HSE06 hybrid DFT run on SrNb2O6 in C2/m, (20-1) surface, ending in O over Nb, from the bulk band edges finished: ionization potential (IP) = 10.4 eV
r2SCAN meta-GGA run on YZr4O9(203) in P1, outermost layer Zr2O4, subsurface YZrO3, from the bulk band edges finished: ionization potential (IP) = 2.6 eV
r2SCAN meta-GGA run on Sr5Ge2N6(110) in C2/c, outermost layer N, subsurface Sr, GeN, Sr, N and Sr, from the bulk band edges finished: ionization potential (IP) = 2.7 eV
HSE06 hybrid DFT run on SrInF5(11-2) in C2/c, outermost layer F, subsurface F and F, from the bulk band edges finished: ionization potential (IP) = 10.4 eV
HSE06 hybrid DFT run on NaTmS2 in R-3m, (10-11) surface, ending in half a plane of Na over S, from the bulk band edges (remark: 4f levels left out) finished: ionization potential (IP) = 5.7 eV
HSE06 hybrid DFT run on β-K2SO4-type Cs2ZnCl4(010), outermost layer half a plane of Cl, subsurface Cs2ZnCl2 and 2 Cl, from the bulk band edges finished: ionization potential (IP) = 7.9 eV
HSE06 hybrid DFT run on GaIrS(011) in Pmn21, outermost layer half a plane of Ga, subsurface S and Ir, from the bulk band edges finished: ionization potential (IP) = 5.9 eV
HSE06 hybrid DFT run on VO2 in Pca21, (010) surface, ending in O over V, O and O, from the bulk band edges finished: ionization potential (IP) = 8.0 eV